Simulation summary

| compound | space group | theory | real part of the dielectric function at 633 nm | ε2 at 633 nm |
|---|---|---|---|---|
| scandium titanium oxide (ScTiO) | P4/nmm | r2SCAN | -3.6 | 9.6 |